DFT results

Compound  Case  Functional  Remark  Result
bare In0.5Ga0.5As(110)  Cl atom (bonded to In of the surface) of reacted HCl (split into Cl (on In) and H (on As)), coverage 0.69 per nm²  HSE06 ΔSCF on r2SCAN+rVV10 geometries  its lab check passed, but had no case like this; the alloy is an ordered stand-in; other products may be lower  EB(Cl 2p3/2) (adsorbate-free surface E_vac = 0, calibrated to one experimental line) 202.30 eV
clean Ti(0001)  Cl atom (bonded to 3 Ti of the surface; one of 2 alike) of reacted HfCl4 (split into Cl2Hf (on Ti) and 2 × Cl (on Ti)), θ = 0.84 nm⁻²  RPBE ΔSCF on r2SCAN+rVV10 geometries  its lab check passed, but had no case like this; other products may be lower  BE(Cl 2p3/2) relative to the Fermi edge with single-line experimental calibration 199.60 eV
pristine Si0.5Ge0.5(100) with buckled dimers in a p(2×2) arrangement  Cl atom (bonded to Si of the surface) of reacted Si2Cl6 (split into Cl5Si2 (on Ge) and Cl (on Si)), θ = 0.82 nm⁻²  r2SCAN ΔSCF on r2SCAN+rVV10 geometries  its lab check passed, but had no case like this; one random arrangement of the alloy; other products may be lower  EB(Cl 2p3/2) (adsorbate-free surface E_vac = 0, calibrated to one experimental line) 203.92 eV
bare (10-10)-oriented β-Si3N4 surface  Cl atom (in Cl2Zr; bonded to Zr) of reacted ZrCl4 (split into Cl2Zr (on N and Si) and 2 × Cl (on Si)), θ = 0.76 nm⁻²  PBEsol ΔSCF on r2SCAN+rVV10 geometries  its lab check passed, but had no case like this; other products may be lower  EB(Cl 2p3/2) (adsorbate-free surface E_vac = 0, calibrated to one experimental line) 204.99 eV
fluorinated monoclinic HfO2(001) surface with 7.6 bridging F atoms per nm²  Cl atom (bonded to Hf of the surface) of reacted SiCl4 (split into Cl3Si (on Hf and O) and Cl (on Hf)), θ = 0.95 nm⁻²  r2SCAN ΔSCF on r2SCAN+rVV10 geometries  its lab check passed, but had no case like this; one of several forms of this termination; the surface is metastable, as it has a lower form; other products may be lower  EB(Cl 2p3/2) (adsorbate-free surface E_vac = 0, calibrated to one experimental line) 203.65 eV
clean (111)-oriented Cu2O surface  Cl atom (bonded to 2 Cu of the surface; one of 2 alike) of reacted Si2Cl6 (split into Cl4Si2 (on Cu and O) and 2 × Cl (on Cu)), θ = 0.81 nm⁻²  HSE06 ΔSCF on r2SCAN+rVV10 geometries  its lab check passed, but had no case like this; another termination may be more stable; the surface is metastable, as it has a lower form; other products may be lower  EB(Cl 2p3/2) (adsorbate-free surface E_vac = 0, calibrated to one experimental line) 202.90 eV
clean W(110)  Cl atom (in AlCl2; bonded to Al) of the adsorbed product of the step AlCl3 → AlCl2* + Cl*, θ = 0.88 nm⁻²  RPBE ΔSCF on r2SCAN+rVV10 geometries  its lab check passed, but had no case like this; the product may have lower forms  BE(Cl 2p3/2) relative to the Fermi edge with single-line experimental calibration 198.47 eV
hydroxylated α-Al2O3(0001), with 5.1 terminal OH and 5.1 bridging OH per nm²  Cl atom (bonded to Al of the surface) of reacted SiMe3Cl (split into C3H9Si (on O) and Cl (on Al)), coverage 0.73 per nm²  r2SCAN ΔSCF on r2SCAN+rVV10 geometries  its lab check passed, but had no case like this; other products may be lower  EB(Cl 2p3/2) (adsorbate-free surface E_vac = 0, calibrated to one experimental line) 205.03 eV
clean Al(111)  Cl atom (bonded to Al of the surface) of reacted Si2Cl6 (split into Cl5Si2 (on Al) and Cl (on Al)), θ = 0.91 nm⁻²  PBEsol ΔSCF on r2SCAN+rVV10 geometries  its lab check passed, but had no case like this; other products may be lower  BE(Cl 2p3/2) relative to the Fermi edge with single-line experimental calibration 198.26 eV
bare Mo(110)  Cl atom (in Cl3OW; bonded to W) of reacted WOCl4 (split into Cl3OW (on Mo) and Cl (on Mo)), coverage 0.89 per nm²  RPBE ΔSCF on r2SCAN+rVV10 geometries  its lab check passed, but had no case like this; other products may be lower  BE(Cl 2p3/2) relative to the Fermi edge with single-line experimental calibration 198.60 eV
hydroxylated wurtzite ZnO(0001) (5.6 bridging OH/nm²)  Cl atom (bonded to Si, and to Zn of the surface) of intact adsorbed SiH2Cl2, θ = 0.92 nm⁻²  HSE06 ΔSCF on r2SCAN+rVV10 geometries  its lab check passed, but had no case like this; the slab has an unscreened polarization field; the slab's own field lowers the top's lines by roughly 0.2 eV against the substrate's; at best metastable, as a reacted form is lower; a bond of the surface opens  EB(Cl 2p3/2) (adsorbate-free surface E_vac = 0, calibrated to one experimental line) 203.09 eV
bare Ta(110)  Cl atom (in Cl4Ta; bonded to Ta, and to 2 Ta of the surface; one of 2 alike) of the adsorbed product of the step TaCl5 → TaCl4* + Cl*, coverage 0.81 per nm²  PBEsol ΔSCF on r2SCAN+rVV10 geometries  its lab check passed, but had no case like this; the product may have lower forms  BE(Cl 2p3/2) relative to the Fermi edge with single-line experimental calibration 199.73 eV
Ir(111)-(2×2) with 0.25 ML of O in fcc sites  Cl atom (in C2H6ClSi; bonded to Si, and to Ir of the surface) of reacted SiMe2Cl2 (split into C2H6ClSi (on Ir and O) and Cl (on Ir)), θ = 0.98 nm⁻²  PBEsol ΔSCF on r2SCAN+rVV10 geometries  its lab check passed, but had no case like this; other products may be lower  BE(Cl 2p3/2) relative to the Fermi edge with single-line experimental calibration 199.04 eV
clean (100)-oriented TiN surface  Cl atom (bonded to Ti of the surface) of reacted PCl3 (split into Cl2P (on Ti) and Cl (on Ti)), θ = 0.86 nm⁻²  PBEsol ΔSCF on r2SCAN+rVV10 geometries  its lab check passed, but had no case like this; other products may be lower  BE(Cl 2p3/2) relative to the Fermi edge with single-line experimental calibration 198.00 eV
NH2/H-terminated AlN(10-10) (one NH2 on each top-layer Al, one H on each top-layer N)  Cl atom (in Cl3Si; bonded to Si; Cl-Si 2.21 Å) of the adsorbed product of the step N-H* + SiCl4 → N-SiCl3* + HCl, θ = 1.08 nm⁻²  HSE06 ΔSCF on r2SCAN+rVV10 geometries  its lab check passed, but had no case like this; the product may have lower forms  EB(Cl 2p3/2) (adsorbate-free surface E_vac = 0, calibrated to one experimental line) 202.08 eV
trimethylsilylated α-cristobalite SiO2(101) (2.4 OSiMe3/nm², 2.4 OH/nm²)  Cl atom (bonded to Nb; Cl-Nb 2.32 Å; one of 4 alike) of intact adsorbed NbCl5, θ = 0.61 nm⁻²  HSE06 ΔSCF on r2SCAN+rVV10 geometries  its lab check passed, but had no case like this; one of several forms of this termination  EB(Cl 2p3/2) (adsorbate-free surface E_vac = 0, calibrated to one experimental line) 203.88 eV
clean (10-10)-oriented GaN surface  Cl atom (bonded to N of the surface) of reacted Cl2 (split into Cl (on N) and Cl (on Ga)), θ = 1.01 nm⁻²  PBEsol ΔSCF on r2SCAN+rVV10 geometries  its lab check passed, but had no case like this; other products may be lower; less sure, as electrons probably drifted into a level that the hole pulls down  EB(Cl 2p3/2) (adsorbate-free surface E_vac = 0, calibrated to one experimental line) 205.11 eV
hydroxylated monoclinic ZrO2 (-111) facet with 4.5 μ-OH groups per nm²  Cl atom (bonded to Si, and to Zr of the surface; accepting an H bond from O) of intact adsorbed Si(nPr)Cl3, θ = 0.75 nm⁻²  HSE06 ΔSCF on r2SCAN+rVV10 geometries  its lab check passed, but had no case like this; partly dissociated, with a bond stretched by over 18%; at best metastable, as a reacted form is lower; a bond of the surface opens  EB(Cl 2p3/2) (adsorbate-free surface E_vac = 0, calibrated to one experimental line) 203.63 eV
clean (110)-oriented InAs surface  Cl atom (bonded to In of the surface) of the adsorbed product of the step TiCl4 → TiCl3* + Cl*, θ = 0.64 nm⁻²  PBEsol ΔSCF on r2SCAN+rVV10 geometries  its lab check passed, but had no case like this; the product may have lower forms  EB(Cl 2p3/2) (adsorbate-free surface E_vac = 0, calibrated to one experimental line) 202.40 eV
Ru(0001), with a quarter layer of O in hcp hollows (2×2)  Cl atom (bonded to P; one of 3 alike) of intact adsorbed PCl3, coverage 0.99 per nm²  RPBE ΔSCF on r2SCAN+rVV10 geometries  its lab check passed, but had no case like this; at best metastable, as a reacted form is lower  BE(Cl 2p3/2) relative to the Fermi edge with single-line experimental calibration 199.03 eV
Si(100)-(2×1):Br with Br–Si–Si–Br dimers  Cl atom (in Cl2MoO2; bonded to Mo; one of 2 alike) of reacted MoO2Cl2 (turned into BrCl2MoO2 (with Br from the slab, on Si)), θ = 0.85 nm⁻²  r2SCAN ΔSCF on r2SCAN+rVV10 geometries  its lab check passed, but had no case like this; other products may be lower; less sure, as electrons probably drifted into a level that the hole pulls down  EB(Cl 2p3/2) (adsorbate-free surface E_vac = 0, calibrated to one experimental line) 203.46 eV
clean Cu(111)  Cl atom (bonded to 3 Cu of the surface) of reacted WO2Cl2 (split into ClO2W (on Cu) and Cl (on Cu)), θ = 1.14 nm⁻²  r2SCAN ΔSCF on r2SCAN+rVV10 geometries  its lab check passed, but had no case like this; other products may be lower  BE(Cl 2p3/2) relative to the Fermi edge with single-line experimental calibration 198.29 eV
clean (001)-oriented C54 TiSi2 surface  Cl atom (in CH3Cl2Si; bonded to Si, and to Ti of the surface; one of 2 alike) of reacted SiMeCl3 (split into CH3Cl2Si (on Si and Ti) and Cl (on Ti)), θ = 0.64 nm⁻²  PBEsol ΔSCF on r2SCAN+rVV10 geometries  its lab check passed, but had no case like this; the thin slab distorts; the surface is metastable, as it has a lower form; other products may be lower  BE(Cl 2p3/2) relative to the Fermi edge with single-line experimental calibration 200.12 eV
clean Co(0001)  Cl atom (bonded to Ta, and to 2 Co of the surface; one of 2 alike) of intact adsorbed TaCl5, θ = 1.19 nm⁻²  r2SCAN ΔSCF on r2SCAN+rVV10 geometries  its lab check passed, but had no case like this  BE(Cl 2p3/2) relative to the Fermi edge with single-line experimental calibration 198.89 eV